Simulation summary

Calculations on Hf<sub>2</sub>SeBr<sub>2</sub> (space group P6<sub>3</sub>/mmc) with r²SCAN+D4 yield an E<sub>f</sub> of -1.34 eV per atom.
Calculations on Ba<sub>4</sub>Mo<sub>2</sub>ReO<sub>12</sub> (space group R-3m) with r²SCAN+U yield an E<sub>f</sub> of -2.63 eV per atom.
With r2SCAN, we obtain for Ga<sub>2</sub>Ge (space group P2/c) an E<sub>f</sub> of 0.03 eV per atom.
Calculations on Y<sub>2</sub>CrNiSi<sub>4</sub> (space group Pmmn) with r2SCAN yield an E<sub>f</sub> of -0.73 eV per atom.
With r2SCAN, we obtain for Ca<sub>3</sub>SiSe<sub>5</sub> (space group P2<sub>1</sub>) an E<sub>f</sub> of -1.67 eV per atom.
Calculations on CoPd<sub>2</sub>ZrO<sub>6</sub> (space group P-1) with r2SCAN yield an E<sub>f</sub> of -1.60 eV per atom.
Calculations on Ga<sub>5</sub>C<sub>4</sub> (space group P-1) with r2SCAN yield an E<sub>f</sub> of 0.07 eV per atom.
With r2SCAN, we obtain for KTlBiF<sub>6</sub> (space group Cmmm) an E<sub>f</sub> of -2.50 eV per atom.
With r²SCAN+rVV10, we obtain for CuCF<sub>6</sub> (space group I4/mcm) an E<sub>f</sub> of -1.85 eV per atom.
Calculations on Ca<sub>3</sub>NiSi<sub>6</sub> (space group R3m) with r2SCAN yield an E<sub>f</sub> of -0.48 eV per atom.
With r2SCAN, we obtain for TiW<sub>2</sub>Ni (space group F-43m) an E<sub>f</sub> of 0.02 eV per atom.
Calculations on MgB2C4 (space group C2/c) with r2SCAN yield an E<sub>f</sub> of -0.12 eV per atom.
Calculations on AlSbSiO<sub>6</sub> (space group P2<sub>1</sub>2<sub>1</sub>2<sub>1</sub>) with r²SCAN+rVV10 yield an E<sub>f</sub> of -2.47 eV per atom.
Calculations on BiScSe3 (space group P21/m) with r²SCAN+rVV10 yield an E<sub>f</sub> of -1.17 eV per atom.
With r2SCAN, we obtain for NbMnB (space group P-62m) an E<sub>f</sub> of -0.50 eV per atom.
Calculations on In<sub>2</sub>IrO<sub>6</sub> (space group P312) with r2SCAN yield an E<sub>f</sub> of -1.24 eV per atom.
With r2SCAN, we obtain for Pt4Ge (space group P-4m2) an E<sub>f</sub> of -0.11 eV per atom.
With r2SCAN, we obtain for BaNiAlSi<sub>2</sub> (space group P-6m2) an E<sub>f</sub> of -0.53 eV per atom.
With r²SCAN+rVV10, we obtain for CuVO<sub>2</sub> (space group R-3m) an E<sub>f</sub> of -1.89 eV per atom.
Calculations on Mg2ZrO4 (space group P2/c) with r2SCAN yield an E<sub>f</sub> of -3.26 eV per atom.
With r2SCAN, we obtain for Ca7Ni13 (space group Cmcm) an E<sub>f</sub> of -0.10 eV per atom.
With r2SCAN, we obtain for CoP3 (space group Im-3) an E<sub>f</sub> of -0.51 eV per atom. Experiment gives CoP3 (Im-3) a formation enthalpy of -65 kcal/mol (298 K).
With r2SCAN, we obtain for Ba<sub>4</sub>Ta<sub>2</sub>O<sub>9</sub> (space group Pnma) (non-spin-polarized) an E<sub>f</sub> of -3.19 eV per atom.
Calculations on Li<sub>2</sub>Ru<sub>2</sub>Ge<sub>2</sub>B (space group Cmcm) with r2SCAN yield an E<sub>f</sub> of -0.20 eV per atom.
Calculations on Co<sub>3</sub>MnF<sub>12</sub> (space group P-1) with r²SCAN+U yield an E<sub>f</sub> of -2.31 eV per atom.
With r2SCAN, we obtain for BaFe2GeSe6 (space group P21212) an E<sub>f</sub> of -0.79 eV per atom.
With r2SCAN, we obtain for Li2Si3S (space group R3m) an E<sub>f</sub> of -0.62 eV per atom.
With r2SCAN, we obtain for beryllium oxide (space group I4<sub>1</sub>md) an E<sub>f</sub> of -2.62 eV per atom. As measured, BeO (P63mc) has a formation enthalpy of -608 kJ/mol, or -3.15 eV/atom (298 K).
Calculations on Li<sub>22</sub>Cu<sub>4</sub>O<sub>13</sub> (space group C2/m) with r2SCAN yield an E<sub>f</sub> of -1.75 eV per atom.
Calculations on Sc<sub>3</sub>Nb<sub>4</sub>FeC<sub>8</sub> (space group R-3m) with PBEsol yield an E<sub>f</sub> of -0.44 eV per atom.
Calculations on Bi2Sb2Se3 (space group R-3m) with r²SCAN+D4 yield an E<sub>f</sub> of -0.30 eV per atom.
Calculations on YScO3 (space group R3c) with r²SCANh yield an E<sub>f</sub> of -3.86 eV per atom.